Computed values

When monoclinic YAg2SnCl8 (P2/m, #10) is calculated with r2SCAN+rVV10, the unscreened plasma energy of free electrons is 1.52 eV, the least unscreened plasma energy over polarisations is 0.58 eV, the lowest plasmon is 0.91 eV, the interband onset is 1.05 eV, the width of clear window above plasmon is 0.13 eV and the sunlight absorbed by an opaque piece is 86 %.
We ran DFT-r2SCAN on Sc3Ni7Cu2 (R-3m) and found that its unscreened plasma energy of free electrons is 2.81 eV, its least unscreened plasma energy over polarisations is 2.64 eV, its lowest plasmon is 9.94 eV, its plasmonic quality −ε1/ε2 at 633 nm is 0.44, its sunlight absorbed by an opaque piece is 34 % and its daylight through a 10 nm film is 23 %.
We ran r2SCAN+rVV10 on rhombohedral La4Se3 (R-3m, #166) and found that its unscreened plasma energy of free electrons is 2.41 eV, its least unscreened plasma energy over polarisations is 1.07 eV, its lowest plasmon is 11.34 eV, its plasmonic quality −ε1/ε2 at 633 nm is 0.34, its sunlight absorbed by an opaque piece is 49 % and its daylight through a 10 nm film is 63 %.
We ran DFT-r2SCAN on rhombohedral Ca2Ir3Ge (R-3m, #166) and found that its unscreened plasma energy of free electrons is 3.68 eV, its least unscreened plasma energy over polarisations is 3.49 eV, its lowest plasmon is 12.67 eV, its plasmonic quality −ε1/ε2 at 633 nm is 0.48, its sunlight absorbed by an opaque piece is 34 % and its daylight through a 10 nm film is 22 %.
We ran DFT-r2SCAN on tetragonal Ca2Rh4PdAs3 (P-4m2, #115) and found that its unscreened plasma energy of free electrons is 3.06 eV, its least unscreened plasma energy over polarisations is 2.41 eV, its lowest plasmon is 14.47 eV, its plasmonic quality −ε1/ε2 at 633 nm is 0.38, its sunlight absorbed by an opaque piece is 43 % and its daylight through a 10 nm film is 31 %.
We ran DFT-r2SCAN on ZrTiIr2 (Cmcm) and found that its unscreened plasma energy of free electrons is 3.09 eV, its least unscreened plasma energy over polarisations is 1.57 eV, its lowest plasmon is 13.38 eV, its sunlight absorbed by an opaque piece is 45 %, its daylight through a 10 nm film is 18 % and its width of hyperbolic range is 0.00 eV.
When orthorhombic K2AgCl3F (Immm, #71) is calculated with r2SCAN+rVV10, the unscreened plasma energy of free electrons is 1.91 eV, the least unscreened plasma energy over polarisations is 0.37 eV, the lowest plasmon is 2.14 eV, the width of clear window above plasmon is 3.77 eV, the sunlight absorbed by an opaque piece is 66 % and the daylight through a 10 nm film is 89 %.
When orthorhombic MoCrMn (Imma, #74) is calculated with DFT-r2SCAN, the unscreened plasma energy of free electrons is 3.39 eV, the least unscreened plasma energy over polarisations is 2.86 eV, the lowest plasmon is 10.48 eV, the sunlight absorbed by an opaque piece is 37 %, the daylight through a 10 nm film is 11 % and the width of hyperbolic range is 0.00 eV.
When tetragonal Pd12Sn3Sb (P4/mmm, #123) is calculated with DFT-r2SCAN, the unscreened plasma energy of free electrons is 2.62 eV, the least unscreened plasma energy over polarisations is 2.17 eV, the lowest plasmon is 21.23 eV, the plasmonic quality −ε1/ε2 at 633 nm is 0.25, the sunlight absorbed by an opaque piece is 36 % and the daylight through a 10 nm film is 16 %.
When hexagonal Mn2GaN (P63/mmc, #194) is calculated with DFT-r2SCAN, the unscreened plasma energy of free electrons is 3.00 eV, the lowest plasmon is 13.12 eV, the plasmonic quality −ε1/ε2 at 633 nm is 0.02, the sunlight absorbed by an opaque piece is 42 %, the daylight through a 10 nm film is 25 % and the mean interband ε2 from 800 to 2500 nm is 38.
We ran DFT-r2SCAN on orthorhombic Sr2Ni2Au (Immm, #71) and found that its unscreened plasma energy of free electrons is 3.43 eV, its least unscreened plasma energy over polarisations is 2.89 eV, its lowest plasmon is 8.88 eV, its plasmonic quality −ε1/ε2 at 633 nm is 0.05, its sunlight absorbed by an opaque piece is 46 % and its daylight through a 10 nm film is 32 %.
When hexagonal SmCuCd (P-62m, #189) is calculated with DFT-r2SCAN, the unscreened plasma energy of free electrons is 3.96 eV, the least unscreened plasma energy over polarisations is 3.39 eV, the lowest plasmon is 11.95 eV, the sunlight absorbed by an opaque piece is 39 %, the daylight through a 10 nm film is 25 % and the width of hyperbolic range is 0.00 eV.
We ran DFT-r2SCAN on tetragonal Ti2TaIr (P42/mmc, #131) and found that its unscreened plasma energy of free electrons is 3.90 eV, its least unscreened plasma energy over polarisations is 3.71 eV, its lowest plasmon is 21.98 eV, its plasmonic quality −ε1/ε2 at 633 nm is 0.07, its sunlight absorbed by an opaque piece is 37 % and its daylight through a 10 nm film is 14 %.
When tetragonal ScIrGa4Al (P4/mmm, #123) is calculated with DFT-r2SCAN, the unscreened plasma energy of free electrons is 5.09 eV, the least unscreened plasma energy over polarisations is 4.35 eV, the lowest plasmon is 15.25 eV, the plasmonic quality −ε1/ε2 at 633 nm is 0.14, the sunlight absorbed by an opaque piece is 40 % and the daylight through a 10 nm film is 23 %.
We ran DFT-r2SCAN on Mg2Pd3Au (Cmmm) and found that its unscreened plasma energy of free electrons is 6.01 eV, its least unscreened plasma energy over polarisations is 5.33 eV, its plasmonic quality −ε1/ε2 at 633 nm is 0.51, its sunlight absorbed by an opaque piece is 35 %, its daylight through a 10 nm film is 31 % and its width of hyperbolic range is 0.00 eV.
We ran DFT-r2SCAN on cubic TiNi10B3 (Fm-3m, #225) and found that its unscreened plasma energy of free electrons is 2.70 eV, its lowest plasmon is 16.07 eV, its plasmonic quality −ε1/ε2 at 633 nm is 0.24, its sunlight absorbed by an opaque piece is 39 %, its daylight through a 10 nm film is 21 % and its mean interband ε2 from 800 to 2500 nm is 51.
When Rh2PtSn (P4/mmm) is calculated with DFT-r2SCAN, the unscreened plasma energy of free electrons is 4.79 eV, the least unscreened plasma energy over polarisations is 4.58 eV, the lowest plasmon is 20.54 eV, the sunlight absorbed by an opaque piece is 39 %, the daylight through a 10 nm film is 14 % and the width of hyperbolic range is 0.00 eV.
When tetragonal Y2RuSn (P4/mmm, #123) is calculated with DFT-r2SCAN, the unscreened plasma energy of free electrons is 4.24 eV, the least unscreened plasma energy over polarisations is 4.17 eV, the lowest plasmon is 12.45 eV, the sunlight absorbed by an opaque piece is 43 %, the daylight through a 10 nm film is 21 % and the width of hyperbolic range is 0.00 eV.
We ran DFT-r2SCAN on orthorhombic La6In5Ga (Cmmm, #65) and found that its unscreened plasma energy of free electrons is 2.98 eV, its least unscreened plasma energy over polarisations is 2.89 eV, its lowest plasmon is 11.65 eV, its plasmonic quality −ε1/ε2 at 633 nm is 0.10, its sunlight absorbed by an opaque piece is 38 % and its daylight through a 10 nm film is 20 %.
When tetragonal Mg3AgGa2 (P4/mmm, #123) is calculated with DFT-r2SCAN, the unscreened plasma energy of free electrons is 8.55 eV, the least unscreened plasma energy over polarisations is 7.68 eV, the lowest plasmon is 12.47 eV, the plasmonic quality −ε1/ε2 at 633 nm is 2.6, the sunlight absorbed by an opaque piece is 14 % and the daylight through a 10 nm film is 28 %.
When Ag2InAl2 (P4/mbm) is calculated with DFT-r2SCAN, the unscreened plasma energy of free electrons is 6.47 eV, the lowest plasmon is 12.52 eV, the plasmonic quality −ε1/ε2 at 633 nm is 0.99, the sunlight absorbed by an opaque piece is 21 %, the daylight through a 10 nm film is 13 % and the width of hyperbolic range is 0.00 eV.
When monoclinic Sc2HfZrAs4 (P2/m, #10) is calculated with DFT-r2SCAN, the unscreened plasma energy of free electrons is 4.88 eV, the least unscreened plasma energy over polarisations is 4.60 eV, the lowest plasmon is 18.36 eV, the sunlight absorbed by an opaque piece is 54 %, the daylight through a 10 nm film is 39 % and the width of hyperbolic range is 0.00 eV.
When monoclinic Rh2IrS6 (C2/m, #12) is calculated with DFT-r2SCAN, the unscreened plasma energy of free electrons is 1.76 eV, the least unscreened plasma energy over polarisations is 1.33 eV, the lowest plasmon is 22.86 eV, the interband onset is 0.38 eV, the sunlight absorbed by an opaque piece is 55 % and the daylight through a 10 nm film is 22 %.
When tetragonal Ca2Au3Ga4Bi (P-4m2, #115) is calculated with DFT-r2SCAN, the unscreened plasma energy of free electrons is 4.56 eV, the least unscreened plasma energy over polarisations is 3.37 eV, the lowest plasmon is 12.43 eV, the plasmonic quality −ε1/ε2 at 633 nm is 0.42, the sunlight absorbed by an opaque piece is 35 % and the daylight through a 10 nm film is 25 %.